First-principles data

r2SCAN ΔSCF on r2SCAN+rVV10 geometries run on non-crystalline SiO2 carrying 4.1 OH per nm² of surface, Si atom (in H8NSi3; bonded to 3 H and N; one of 2 alike) of the adsorbed product of the step O-H* + SiH3(NSi2H6) → O-SiH2(NSi2H6)* + H2, at a coverage of 0.69/nm² (remark: its lab check passed, but had no case like this; one small patch, and a learned potential made the glass; the surface is metastable, as it has a lower form; the product may have lower forms) finished: Si 2p3/2 XPS peak position on a binding-energy scale zeroed at the adsorbate-free surface's vacuum level and calibrated with one measured line = 106.65 eV, EB(Si 2p3/2) − EB(substrate Si 2p3/2) = -2.21 eV, ΔBE_initial(Si 2p3/2) vs. substrate peak = -1.98 eV, final-state contribution to the Si 2p3/2 core-level shift relative to the substrate peak = -0.23 eV
r2SCAN on r2SCAN+rVV10 geometries run on clean Ru(0001) surface, Cl atom (bonded to Si) of intact adsorbed SiCl4, at a coverage of 0.99/nm² (remark: at best metastable, as a reacted form is lower; a charge-transfer final state, so the main line may lie higher) finished: QTAIM charge of Cl in the presence of the core hole, including the hole's charge = -0.12 e, core-hole-induced increase in the adsorbate's Bader electron count (overestimates CT) = 0.81
rev-vdW-DF2 run on CHCCHC* on Si-terminated HfSi(210) (cell axes b < c < a) (remark: this method missed its lab check) finished: E_f (vs. CH4(g), H2(g)) = 5.08 eV
LAK on r2SCAN geometries run on amorphous InZnO_x (In/Zn = 5/1), O atom (bonded to 4 In at 2.13 to 2.29 Å), defect-free quenched configuration #2 (remark: such values missed their lab check; a learned potential made the glass; the sign means little, as η is near 1) finished: nuclear quadrupole coupling constant C_Q of ¹⁷O = -1.32 MHz
rev-vdW-DF2 run on the reaction COH* → OH* + C* on Si-terminated C49-TiSi2(021) (axes a < c < b) (remark: this method missed its lab check) finished: activation energy from the adsorbed reactant = 0.22 eV
PBEsol (partly with r2SCAN force constants) + T-matrix and Boltzmann transport run on ZnInGaO4 [R3m], substitutional tin on the zinc site (Sn_Zn), ordered model, q = +2, n_def = 1×10²⁰ cm⁻³, without phonon-carrier scattering (remark: the same calculation in r2SCAN missed its lab check on dopants that give free carriers; the defect's scattering is probably a little low; the real, disordered material conducts heat much less well) finished: mean defect-induced phonon scattering rate at 0.5 THz = 0.017 ns⁻¹, mean defect-induced phonon scattering rate at 1 THz = 0.28 ns⁻¹, mean defect-induced phonon scattering rate at 1.5 THz = 1.7 ns⁻¹, mean defect-induced phonon scattering rate at 2 THz = 10 ns⁻¹, mean defect-induced phonon scattering rate at 3 THz = 47 ns⁻¹, mean defect-induced phonon scattering rate at 4 THz = 37 ns⁻¹
DFT-HSE06 run on C dangling bond (three Si back bonds) near the interface of SiO2 with the polar faces of 4H-SiC, 0.8 Å into the 4H-SiC from interface 2, the C face, (000-1), of 4H-SiC against SiO2, total charge 0, reaction: C• + H2 → C-H + H (remark: one path at one site in one model; the H2 is bound to the site; the released atom ends up bonded, not free; this method missed its lab check) finished: ΔE = E_final − E_initial = -0.98 eV
HSE06 + transition-state theory with r2SCAN prefactors run on H interstitial in an amorphous Ga-Zn mixed oxide (Ga:Zn = 1:2 by moles of metal), realization no. 3 of the 156-atom cell (remark: a learned potential made the glass; the activation energy is too high, to judge by measurements) finished: base-10 logarithm of the defect diffusivity in cm²/s at 100 °C in the +1 charge state = -18.9, base-10 logarithm of the defect diffusivity in cm²/s at 200 °C in the +1 charge state = -15.0, base-10 logarithm of the defect diffusivity in cm²/s at 300 °C in the +1 charge state = -12.5, base-10 logarithm of the defect diffusivity in cm²/s at 400 °C in the +1 charge state = -10.8
transition-state theory on ωB97M-V//r2SCAN+rVV10 run on clean GaAs(001) with the β2(2×4) reconstruction, reaction SiH4(g) → SiH3* + H* (dissociative adsorption; SiH3 goes to the As atom and H to the Ga atom) at a threefold atom at the trench's edge and the dimer atom that it bears (bare Ga and bare As), 2.55 nm² surface cell (remark: r2SCAN+rVV10 missed its lab check on barriers) finished: log10(rate/s⁻¹) per free site from the gas at 1 Torr, 400 °C = -3.9, log10(rate/s⁻¹) per free site from the gas at 1 Torr, 550 °C = -2.6, log10(rate/s⁻¹) per free site from the gas at 1 Torr, 700 °C = -1.7, lg(k/s⁻¹), adsorbed state → TS, at 400 °C = 2.5, lg(k/s⁻¹), adsorbed state → TS, at 550 °C = 4.1, lg(k/s⁻¹), adsorbed state → TS, at 700 °C = 5.3
RPBE + defect scattering theory run on Mo [Im-3m], scandium substitutional (Sc_Mo) finished: residual resistivity increase per at.% of defects, dilute limit = 1.71 μΩ cm per at.%
DD-PBE0 on HSE06 geometries run on rutile (TiO2), substitutional copper on the titanium site (Cu_Ti), charge 0, spin 3/2, about C1 symmetry, nucleus: O with 3 Ti at 1.93 to 2.03 Å, 4.58 Å from the atom with the most spin, mean of 2 alike (remark: a lower, rearranged state exists) finished: isotropic hyperfine interaction with the oxygen-17 nucleus = -1.30 MHz, anisotropic ¹⁷O hyperfine coupling constant b (A∥ = a + 2b) = -1.78 MHz, ¹⁷O quadrupole coupling constant = 1.45 MHz, atomic spin population (Voronoi partitioning) = 0.029 electrons
rev-vdW-DF2//r2SCAN+rVV10 run on hydrogen-passivated silicon (111) surface, neutral Bi atom on Si's site, 1.15 nm² surface cell (remark: r2SCAN+rVV10 missed its lab check) finished: segregation energy from the eighth atomic layer to the top atomic layer (negative if favourable) = 0.48 eV, segregation energy from the eighth atomic layer to the second atomic layer (negative if favourable) = 0.09 eV, segregation energy from the eighth atomic layer to the third atomic layer (negative if favourable) = -0.02 eV, segregation energy from the eighth atomic layer to the fourth atomic layer (negative if favourable) = 0.00 eV, segregation energy from the eighth atomic layer to the top atomic layer, with that site's H gone to the gas as ½ H2 (negative if favourable) = -1.40 eV
scalar-relativistic ωB97M-V run on pair of neutral C and Mo atoms in vacuum, pair energy minus the sum of the isolated-atom energies, lowest state found (remark: not checked against measurements) finished: potential energy of interaction with the atoms 1.5 Å apart = -4.262 eV
HSE06 ΔSCF on r2SCAN+rVV10 geometries run on amorphous HfO2 with 6.7 OH per nm², O atom (bonded to C) of intact adsorbed CO, coverage 0.84 per nm² (remark: its lab check passed, but had no case like this; one small patch, and a learned potential made the glass; less sure, as electrons probably drifted into a level that the hole pulls down) finished: O 1s XPS peak position on a binding-energy scale zeroed at the adsorbate-free surface's vacuum level and calibrated with one measured line = 540.34 eV, EB(O 1s) − EB(substrate O 1s) = 5.99 eV
scalar-relativistic r2SCAN run on an isolated pair of neutral Kr and Lu atoms, lowest electronic state found, the interaction energy over the bare nuclei's repulsion (remark: not checked against measurements) finished: screening function at r = 1.4 Å = 0.00167, screening function at r = 1.5 Å = 0.00124, screening function at r = 1.6 Å = 0.000921, screening function at r = 1.8 Å = 0.000508, screening function at r = 2 Å = 0.000279, screening function at r = 2.2 Å = 0.000156
DFT-PBEsol run on Lu-doped polar orthorhombic HfO2 (Pca2₁) with Lu on 12.5% of cation sites and charge-compensating vacancies on 3.12% of O sites, fully relaxed Hf28Lu4O62 supercell, one special quasi-random structure (remark: not checked against measurements) finished: mean high-frequency relative permittivity = 4.99